DFT results

Ag2RaGeSe4 (I222)
functional: r2SCAN+rVV10
Ge–Se nearest-neighbor distance: 2.36 angstrom
Ag–Se nearest-neighbor distance: 2.57 angstrom
Ra–Se nearest-neighbor distance: 3.43 angstrom

YbNiIr (Imma)
functional: r2SCAN meta-GGA
average Bader charge of Yb: 1.39 e
average Bader charge of Ni: -0.27 e
average Bader charge of Ir: -1.12 e

CaAu2Br8 (I422)
functional: HSE06 hybrid DFT
calculated minimum direct band gap: 1.51 eV
calculated fundamental gap including spin–orbit effects: 1.37 eV
calculated smallest direct gap including spin–orbit coupling (SOC): 1.51 eV

Bi3LiO4Cl2 (Amm2)
functional: r2SCAN meta-GGA
calculated smallest direct gap including spin–orbit coupling (SOC): 3.06 eV

Pt4SrGe12 (Im-3)
functional: r2SCAN meta-GGA
Sr-4d N(EF) per eV per Sr atom: 0.28
Pt-5d N(EF) per eV per Pt atom: 0.15
Ge-4s N(EF) per eV per Ge atom: 0.037
Ge-4p N(EF) per eV per Ge atom: 0.54

Cr3GeC2 (P63/mmc)
functional: r2SCAN meta-GGA
imaginary part of the interband dielectric function at 0.5 eV: 74
imaginary part of the interband dielectric function at 0.75 eV: 39
imaginary part of the interband dielectric function at 1 eV: 35
imaginary part of the interband dielectric function at 1.25 eV: 25
imaginary part of the interband dielectric function at 1.5 eV: 24
imaginary part of the interband dielectric function at 2 eV: 21

N2S3Cl2 (P2_1)
functional: r2SCAN+rVV10
heat of formation: 0.1 eV/atom

Fe5CoRh2 (I4/mmm)
functional: r2SCAN meta-GGA
average Bader charge of Fe: 0.32 e
average Bader charge of Co: -0.22 e
average Bader charge of Rh: -0.70 e

PdCo2KCl8 (P-1)
functional: r2SCAN+U+rVV10
effective valence band density of states (300 K): 5.7e+19 per cm³
spacing between the uppermost valence band and the next one of like spin: 0.46 eV
energy distance to the opposite-spin VBM: 0.52 eV

AuCu4Tb (F-43m)
functional: r2SCAN meta-GGA
Tb 5d PDOS per atom integrated over occupied states: 2.7
EF-referenced center of mass of the occupied Tb 5d partial DOS: -2.93 eV
Cu 3d PDOS per atom integrated over occupied states: 9.7
EF-referenced center of mass of the occupied Cu 3d partial DOS: -3.05 eV
Au 5d PDOS per atom integrated over occupied states: 9.6
EF-referenced center of mass of the occupied Au 5d partial DOS: -4.84 eV

Al5Ru6Cr (Cmmm)
functional: r2SCAN meta-GGA
elastic shear modulus: 120 GPa
Young's modulus: 309 GPa
Poisson ratio (ν): 0.28
crystallographic density Dx: 8.35 g/cm3
bulk modulus: 235 GPa
elastic anisotropy (universal index): 0.02

C10H12Br4CoN2 (P-1)
functional: r2SCAN+rVV10
cobalt electric field gradient (Vzz): -0.75 ×10²¹ V/m²
EFG asymmetry parameter η at the Co site: 0.60
size of the Co NMR quadrupolar coupling CQ: 7.61 MHz
highest-frequency Co NQR line: 1.57 MHz

Sn2Bi2Se5 (P-3m1)
functional: r2SCAN+rVV10 shifted to the HSE06 gap
ordinary index no at 589 nm (E ⊥ c): 5.36
index of refraction for c-polarized light (589 nm): 6.21

Ca2Pt4Al3Ge (P-4m2)
functional: r2SCAN meta-GGA
remark: elastically unstable
crystallographic density Dx: 9.03 g/cm3

CsSbS2O8 (P2_12_12_1)
functional: r2SCAN+SOC
valence-band spin splitting: 3 meV
conduction-band spin splitting: 0.00 meV

PdNiCaO4 (Imma)
functional: r2SCAN+U shifted to the HSE06 gap
calculated absorption edge offset above Eg: 0.64 eV
E_onset (direct absorption, α = 10/μm): 3.37 eV
α at 589 nm (direct transitions only): 0.30 per μm
ideal solar cell efficiency η (thickness L = 0.5 μm, direct absorption): 10.8 %